We ran r2SCAN meta-GGA on tetragonal Zr₅TaRu₄ (P4/mmm) and found that its plasma frequency is 4.32 eV, its rms Fermi velocity is 5.42 ×10⁵ m/s, its resistivity times mean free path is 14.9 ×10⁻¹⁶ Ω m², its lowest plasma frequency is 3.13 eV, its highest plasma frequency is 4.81 eV and its resistivity times mean free path along best axis is 11.9 ×10⁻¹⁶ Ω m².